Computed values

crystal & symmetry & theory & theoretical excess of the least direct gap over the band gap by G0W0 with spin-orbit coupling [eV] \\
\hline
Pb3O4 (lead(II,IV) oxide) & No. 135 & G0W0 from r2SCAN (with r2SCAN's spin-orbit coupling added) & 0.06 \\
BaSiN2 & No. 64 & G0W0 from r2SCAN (with r2SCAN's spin-orbit coupling added) & 0.14 \\
Cd3Te2Se & No. 9 & G0W0 from r2SCAN (with r2SCAN's spin-orbit coupling added) & 0.00 \\
MgHgSe2 & I-42d & G0W0 from r2SCAN (with r2SCAN's spin-orbit coupling added) & 0.00 \\